C on S's site in 2H-WS2 [P63/mmc] (2H polytype, at the measured lattice, charge -1, C3v symmetry, local vibrational mode: the highest of 2, 2-fold degenerate) was studied in r2SCAN, where its harmonic wavenumber equals 632 cm^-1, its harmonic vibrational frequency ω calculated with the smaller number of displacements used for comparing DFT functionals equals 635 cm^-1 and its vibrational frequency in the harmonic approximation with the defect's C labelled as ¹³C rather than ¹²C equals 608 cm^-1. Within r2SCAN, Ge on Zr's site next to Si on Zr's site in monoclinic ZrO2 [P21/c] (charge 0, C1 symmetry, local vibrational mode: the highest of 2, mainly a stretch of O-Si) (remark: its lab check passed, but had no case like this) is found to have a harmonic wavenumber of 939 cm^-1, a harmonic vibrational frequency with silicon-30 substituted for the defect's silicon-28 atom of 933 cm^-1 and a harmonic wavenumber after ¹⁶O → ¹⁸O isotopic substitution of one oxygen atom 1.64 Å from the defect's silicon of 903 cm^-1. The band of the antisymmetric Hf-O stretch of OH bonded to two Hf (mixed with the bend of OH bonded to two Hf; the higher in wavenumber of 2 such; one mode per cell) at the reacting site before the step O-HfCl3* + H2O → O-HfCl2(OH)* + HCl (earlier: HfCl4 binds at O-H and loses Cl as HCl) on a-HfO2 surface at a coverage of 6.7 OH/nm² (1.2 nm² cell) was studied in rev-vdW-DF2 (remark: such values missed their lab check in r2SCAN+rVV10; one small patch, and a learned potential made the glass; less sure, as it couples to atoms that were held), where its harmonic wavenumber equals 604 cm^-1. Ge on the La site adjacent to Al on the La site in A-type La2O3 (charge -1, C1 but nearly Cs symmetry, local vibrational mode: the 2nd highest of 4, mainly a stretch of O-Al) was studied in RPBE at r²SCAN's lattice (remark: its lab check passed, but had no case like this), where its harmonic wavenumber equals 644 cm^-1. Within rev-vdW-DF2, the band of the bend of CH bonded to two C (mixed with the C-C stretch of CH bonded to two C; bend of CH bonded to two C and Si; the 4th highest in wavenumber of 7 such; one mode per cell) at the reacting site after the step Si-H* + CoCp2 → Si-C5H5* + CoH(C5H5) on Si(100)-(2×1), with one H on each dimer atom (1.2 nm² cell) (remark: the product may have lower forms) is found to have a harmonic wavenumber of 953 cm^-1. Within rev-vdW-DF2, the band of the skeletal bend at CH bonded to two C (the 3rd highest in wavenumber of 3 such; one mode per cell) at the reacting site after the step N-H* + SiPh(OMe)3 → N-SiPh(OMe)2* + MeOH on β-Si3N4(0001) with 6.0 NH2 and 6.0 NH per nm² (1.5 nm² cell) (remark: such values missed their lab check in r2SCAN+rVV10; the product may have lower forms; less sure, as it couples to atoms that were held) is found to have a harmonic wavenumber of 381 cm^-1. Within r²SCAN+rVV10, the band of the O-H stretch of hydrogen-bonded OH bonded to Si (mixed with the O-H stretch of weakly hydrogen-bonded OH bonded to Hf and Si; one mode per cell) at the reacting site after the step O-HfCl3* + Me2NNH2 → O-HfCl2(NHNMe2)* + HCl (earlier: HfCl4 binds at O-H and loses Cl as HCl) on α-cristobalite SiO2(101) surface with 4.9 single silanol groups per nm² (1.6 nm² cell) (remark: such values missed their lab check in r2SCAN+rVV10; the product may have lower forms) is found to have a harmonic wavenumber of 3658 cm^-1 and a harmonic frequency of the deuterated isotopologue (D replacing H) of 2665 cm^-1. The band of the Ge-H stretch of GeH bonded to three Ge (one mode per cell) at the reacting site after the step SiH4(g) → SiH3* + H* (at the two atoms of one dimer (bare Ge and bare Ge)) on otherwise Cl-passivated Ge(001)-(2×1) surface (2.6 nm² cell) was studied in r²SCAN+rVV10 (remark: the product may have lower forms), where its harmonic wavenumber equals 2097 cm^-1, its anharmonicity-corrected wavenumber (Morse model) equals 2016 cm^-1 and its harmonic frequency of the deuterated isotopologue (D replacing H) equals 1493 cm^-1. Within r2SCAN, Nb on W's site next to interstitial H in 2H-WSe2 [P63/mmc] (2H polytype, at the measured lattice, charge 0, C2v symmetry, local vibrational mode: the 2nd highest of 4) is found to have a harmonic wavenumber of 1358 cm^-1 and a harmonic wavenumber with deuterium substituted for the hydrogen atom of the defect of 962 cm^-1. Within r²SCAN+rVV10, the band of the Mo-O stretch of O bonded to Mo (the lower in wavenumber of 2 such; one mode per cell) at the reacting site after the step O-H* + O-MoO2Cl* → (O)2MoO2* + HCl (earlier: MoO2Cl2 binds at O-H and loses Cl as HCl) on a-InGaZnO4 surface at a coverage of 6.9 OH/nm² (1.2 nm² cell) (remark: such values missed their lab check in r2SCAN+rVV10; one small patch, and a learned potential made the glass; the product may have lower forms) is found to have a harmonic wavenumber of 921 cm^-1 and a harmonic frequency of the deuterated isotopologue (D replacing H) of 927 cm^-1. Within RPBE at r²SCAN's lattice, an O-site vacancy adjacent to N on the O site in OZn (charge +1, Cs symmetry, local vibrational mode: the highest of 3 found about its light atoms) (remark: its lab check passed, but had no case like this) is found to have a harmonic wavenumber of 698 cm^-1. The band of the Mo-C stretch of C bonded to three Mo and O (one mode per cell) at the reacting site after the step W(CO)6 → W(CO)5* + CO* on pristine Mo(110) slab (1.1 nm² cell) was studied in PBEsol (remark: such values missed their lab check in r2SCAN+rVV10; the product may have lower forms), where its harmonic wavenumber equals 408 cm^-1. The band of the antisymmetric deformation of CH3 bonded to N (mixed with the umbrella of CH3 bonded to N; the 3rd highest in wavenumber of 3 such; one mode per cell) at the reacting site after the step SiMe3(NMe2) → SiMe3* + NMe2* on Ru(0001) + 1/4 ML O (hcp hollows, 2×2) (1.0 nm² cell) was studied in rev-vdW-DF2 (remark: such values missed their lab check in r2SCAN+rVV10; the product may have lower forms), where its harmonic wavenumber equals 1297 cm^-1. Hf on Al's site next to interstitial H in wurtzite AlN [P63mc] (charge 0, Cs symmetry, local vibrational mode: the 3rd highest of 3) was studied in r2SCAN, where its harmonic wavenumber equals 1289 cm^-1 and its harmonic wavenumber with deuterium substituted for the hydrogen atom of the defect equals 949 cm^-1. The band of the scissor of BH2 bonded to Si (one mode per cell) at the reacting site after the step BH3(g) → BH2* + H* (at the two atoms of one dimer (bare Si and bare Si)) on clean Si0.5Ge0.5(001)(2×1) (2.5 nm² cell) was studied in r²SCAN+rVV10 (remark: the product may have lower forms), where its harmonic wavenumber equals 1099 cm^-1 and its harmonic frequency of the deuterated isotopologue (D replacing H) equals 846 cm^-1. Within r2SCAN, Si on the Ga site adjacent to Li on the Ga site in GaN (charge 0, Cs symmetry, local vibrational mode: the 3rd highest of 11) (remark: may lie within the host's longitudinal optical band) is found to have a harmonic wavenumber of 764 cm^-1 and a harmonic vibrational frequency with silicon-30 substituted for the defect's silicon-28 atom of 759 cm^-1. A gain peak (mostly the C-H stretch of CH3 bonded to N) in the infrared difference spectrum (after less before, reacting groups only, field normal to the surface, 20 cm-1 line width) of the step Hf(NMe2)4 → Hf(NMe2)3* + NMe2* on pristine Ir(111) slab (1.0 nm² cell) was studied in r²SCAN+rVV10 (remark: such values missed their lab check in r2SCAN+rVV10; the product may have lower forms), where its harmonic wavenumber equals 2990 cm^-1. F on S's site next to O on S's site in 2H-MoS2 [P63/mmc] (2H polytype, at the measured lattice, charge +1, C3v symmetry, local vibrational mode: the 3rd highest of 3, mostly of atoms other than the defect's O and F, in a phonon gap) was studied in RPBE (remark: its lab check passed, but had no case like this), where its harmonic wavenumber equals 250 cm^-1. Interstitial H adjacent to Ti on the Mg site in MgO (charge -1, C3v symmetry, local vibrational mode: the highest of 2) was studied in RPBE at r²SCAN's lattice, where its harmonic wavenumber equals 1973 cm^-1.